Within GGA-PBEsol, the (001) face of PdSi (space group Pmmn) (5.0 Å film) is found to have a surface energy of 1.28 J/m².

The (010) surface of SnSiO4 (space group Cmmm) (9.8 Å film) was studied in PET-MAD-S 1.6 (machine-learned potential), where its surface energy equals 1.47 J/m².

Within GGA-PBE, the (100) surface of Ag2CuSn (space group Pmn21) (6.9 Å film) (remark: doubtful: it includes the strain energy of another functional's geometry) is found to have a surface energy of 0.56 J/m².

The (100) surface of CoGa3 (space group P42/mnm) (9.4 Å film) was studied in MACE-MPA-0 (machine-learned potential), where its surface energy equals 1.38 J/m².

Within PET-OMat-S (machine-learned potential), the (100) surface of CaNi2Si2 (space group I4/mmm) (4.0 Å film) is found to have a surface energy of 1.28 J/m².

Within EAM (force field), the (110) face of WMo (space group P4/mmm) (6.7 Å film) is found to have a surface energy of 2.36 J/m².

The (110) face of Ti₂CN (space group P4/mmm) (4.3 Å film) was studied in MACE-MPA-0 (machine-learned potential), where its surface energy equals 2.09 J/m².

The (001) face of Ta₂NbGe₆ (space group C222) (13.5 Å film) was studied in GGA-PBEsol, where its surface energy equals 2.06 J/m².

Within GGA-PBE, the (100) surface of ZrO2 (space group Pca21) (10.5 Å film) (remark: doubtful: it includes the strain energy of another functional's geometry) is found to have a surface energy of 1.14 J/m². When ZrO2 (amorphous) is measured, the mean surface energy is 0.5 J/m² (surface in air, drop solution calorimetry).

The (10-10) face of hexagonal GaP (13.3 Å film) was studied in PBE+D3(BJ) (remark: doubtful: it includes the strain energy of another functional's geometry), where its surface energy equals 0.95 J/m². In the lab, GaP (F-43m) shows a surface energy of 2 J/m² (single crystal, (111) face, indentation bend fracture).

Within GGA-PBE, the (11-20) face of Sn₅SSe₄ (space group R-3m) (6.3 Å film) (remark: doubtful: it includes the strain energy of another functional's geometry) is found to have a surface energy of 0.41 J/m².

Within AM05, the (110) surface of Fe2CoNi (space group P4/mmm) (8.1 Å film) (remark: doubtful: it includes the strain energy of another functional's geometry) is found to have a surface energy of 2.54 J/m².

Within GGA-PBE, the (100) face of TaWO₄ (space group Cmmm) (10.5 Å film) is found to have a surface energy of 1.34 J/m².

Within GGA-PBEsol, the (110) surface of KF (space group Fm-3m) (5.6 Å film) is found to have a surface energy of 0.45 J/m².

The (001) face of Fe₄B₃ (space group C2/c) (7.5 Å film) was studied in GGA-PBE, where its surface energy equals 3.33 J/m².

Within GGA-PBEsol, the (010) face of Sr2PbO4-type Cd₂SnO₄ (10.0 Å film) is found to have a surface energy of 0.92 J/m².

The (001) face of Li₃Mg₂ (space group C2/m) (8.9 Å film) was studied in MEAM (force field), where its surface energy equals 0.63 J/m².

Within r2SCAN+rVV10, the (10-10) face of CoNi₂Al₃ (space group P-3m1) (17.5 Å film) (remark: doubtful: it includes the strain energy of another functional's geometry) is found to have a surface energy of 2.47 J/m².

Within GGA-PBE, the (100) surface of Hg5Se2Te3 (space group C2) (15.4 Å film) is found to have a surface energy of 0.20 J/m².

Within SevenNet-l3i5 (machine-learned potential), the (001) face of pyrite-type CuS₂ (8.7 Å film) is found to have a surface energy of 0.13 J/m².

The (100) face of Ag₂IBr (space group P4/nmm) (4.3 Å film) was studied in PET-OMat-S (machine-learned potential), where its surface energy equals 0.00 J/m².

Within GGA-PBE, the (010) face of Al₂PAs (space group Cm) (17.9 Å film) is found to have a surface energy of 0.80 J/m².

Within LDA, the (110) face of Nb₃NiZn (space group I4mm) (9.3 Å film) (remark: doubtful: it includes the strain energy of another functional's geometry) is found to have a surface energy of 2.35 J/m².

The (001) face of Nb (19.6 Å film) was studied in LDA, where its surface energy equals 2.73 J/m². As measured, Nb (Im-3m) has a mean surface energy of 2.1 J/m² (high temperature, printed temperature unit doubtful).